Simulation summary

Calculations on ZrHfN in No. 65 (-2.4% biaxial strain in the (100) plane, other dimensions held) with MACE-MPA-0 (machine-learned potential) yield a strain-induced change in total energy of 27.71 meV per atom and an average in-plane stress (σ_xx + σ_yy)/2 (tensile > 0) of -12.46 GPa.
With RPBE, we obtain for cubic SrTiO3 in Pm-3m (+2.4% biaxial strain in the (110) plane) a strain-induced change in total energy of 14.40 meV per atom and an average in-plane stress (σ_xx + σ_yy)/2 (tensile > 0) of 7.341 GPa.
Calculations on CoVSi in No. 62 (-3% biaxial strain in the (001) plane) with PET-OMAD-S (machine-learned potential) yield a strain-induced change in total energy of 25.91 meV per atom and an average in-plane stress (σ_xx + σ_yy)/2 (tensile > 0) of -12.33 GPa.
Calculations on silica in No. 141 (-1.6% uniaxial strain along [100]) with non-SCC DFTB (tight binding) yield a strain-induced change in total energy of 3.557 meV per atom and a uniaxial tensile stress (negative in compression) of -8.791 GPa.
With GGA-PBEsol, we obtain for ordered Ga0.5Al0.5P in No. 160 (-1.2% biaxial strain in the (0001) plane) a strain-induced change in total energy of 3.723 meV per atom and an average in-plane stress (σ_xx + σ_yy)/2 (tensile > 0) of -2.394 GPa.
With optB88-vdW, we obtain for PtPdTeSe3 in Pc (+3% biaxial strain in the (001) plane, other dimensions held) (remark: doubtful: it relaxed to a cell whose proportions differ from the given one's by over 8%) a strain-induced change in total energy of 12.61 meV per atom and an average in-plane stress (σ_xx + σ_yy)/2 (tensile > 0) of 2.580 GPa.
Calculations on AlInGa2Zn2O8 in Pm (-1.5% uniaxial strain along [100], other dimensions held) with PET-OMat-S (machine-learned potential) yield a strain-induced change in total energy of 2.169 meV per atom and a uniaxial tensile stress (negative in compression) of -4.119 GPa.
With PET-OMat-S (machine-learned potential), we obtain for orthorhombic lanthanum titanium trioxide in No. 62 (+0.75% biaxial strain in the (001) plane) a strain-induced change in total energy of 0.990 meV per atom and an average in-plane stress (σ_xx + σ_yy)/2 (tensile > 0) of 1.686 GPa.
Calculations on ordered Si0.375Ge0.625 in No. 25 (+0.75% biaxial strain in the (100) plane) with r²SCAN yield a strain-induced change in total energy of 1.288 meV per atom and an average in-plane stress (σ_xx + σ_yy)/2 (tensile > 0) of 1.452 GPa.
With PET-OMAD-S (machine-learned potential), we obtain for Al2NiCo in No. 123 (+2.4% biaxial strain in the (100) plane) a strain-induced change in total energy of 9.849 meV per atom and an average in-plane stress (σ_xx + σ_yy)/2 (tensile > 0) of 5.686 GPa.
With PET-OMAD-S (machine-learned potential), we obtain for Ga4InP3As2 in No. 160 (+1% uniaxial strain along [0001]) a strain-induced change in total energy of 0.885 meV per atom and a uniaxial tensile stress (negative in compression) of 1.250 GPa.
Calculations on InLi2Sb in No. 123 (+1.6% biaxial strain in the (001) plane) with PBE+D3(BJ) (remark: doubtful: the k-mesh, or the interpolation on it, may be too coarse) yield a strain-induced change in total energy of 2.818 meV per atom and an average in-plane stress (σ_xx + σ_yy)/2 (tensile > 0) of 1.247 GPa.